Formula & Symmetry & Case & Functional & Remark & Result & expt. \\
\hline
ordered Sn$_{0.5}$Ge$_{0.5}$Se$_{0.5}$Te$_{0.5}$ & Pmc2$_1$ & -1% biaxial strain in the (100) plane & rev-vdW-DF2 & doubtful: the gap is so narrow that the bands may be inverted & CBM effective mass 0.17 m₀ & - \\
Ge2Sc2Te5 & Cm & - & DFT (PBE) & - & atomic volume 29 Å3/atom & - \\
WPt3 & I4/mmm & -2.25% biaxial strain in the (001) plane & DFT (PBE) & - & strain perpendicular to the (001) plane 2.629 % & - \\
LiOH & P4/nmm & +1.5% uniaxial strain along [100], other dimensions held & PBE+D3(BJ) & - & ε$_s$ 7 & - \\
delta-tantalum mononitride & Fm$\bar{3}$m & - & WC & - & density of states within about 0.2 eV of the Fermi energy 0.408 states/eV per atom & - \\
Ge$_7$C & P3m1 & +0.8% biaxial strain in the (0001) plane & DFT (PBEsol) & - & atomic volume 20 Å3/atom & - \\
Ag$_4$CuInSn$_2$ & Pm & - & r2SCAN meta-GGA & - & atomic volume 19 Å3/atom & - \\
bcc antimony & - & - & rVV10 & - & bulk modulus B 54 GPa & Sb (rhombohedral, R-3m): bulk modulus = 38.2 GPa \\
CuBiO$_2$ & P3m1 & at 16 GPa & DFT (PBE) & doubtful & harmonic mean of the directional hole effective masses 1.265 m₀ & - \\
NaLi$_6$BiO$_6$ & R$\bar{3}$m & - & PBE0@PBE & - & calculated band-gap energy 3.5 eV & - \\
Ag$_3$Cu$_3$N$_2$ & P$\bar{4}$m2 & -1.5% uniaxial strain along [110] & PET-OMat-S (machine-learned potential) & - & atomic volume 17 Å3/atom & - \\
manganese sesquioxide & R$\bar{3}$c & no spin & r2SCAN meta-GGA & doubtful: it includes the strain energy of another functional's geometry & energy relative to the FM-initialized state 1010 meV per Mn atom & - \\
Y$_2$VCrO$_6$ & P4/mmm & - & SevenNet-0 (machine-learned potential) & - & lowest q = 0 optical phonon frequency ν$_{opt}$ (minus sign if imaginary) -198.8 cm-1 & - \\
Ni4SiGe3 & Pmn21 & - & r2SCAN meta-GGA & - & atomic volume 13 Å3/atom & - \\
ZrSSe & - & ultrathin sheet, +2% biaxial strain in its plane & DFT (PBEsol) & without LO-TO splitting & top zone-centre optical mode 306 cm-1 & - \\
Se$_5$S & P1 & - & GW (G0W0 from PBE) & - & calculated band-gap energy 1.8 eV & - \\